Simulation summary

β-silicon nitride (P6$_3$/m, No. 176), native nitrogen interstitial (N$_{i}$), charge 0, spin 1/2, about Cs symmetry, nucleus: Si with 4 N at 1.70 to 1.71 Å, 2.81 Å from the atom with the most spin
functional: r2SCAN on HSE06 geometries
site spin magnetisation (Voronoi-cell integration): 0.006 electrons

diamond cubic silicon (Fd-3m, No. 227), substitutional chromium impurity (Cr$_{Si}$), charge -1, spin 3/2, about C3v symmetry, nucleus: Si with 4 Si at 2.36 Å, 5.95 Å from the atom with the most spin, mean of 6 alike
functional: r2SCAN on HSE06 geometries
site spin magnetisation (Voronoi-cell integration): -0.011 electrons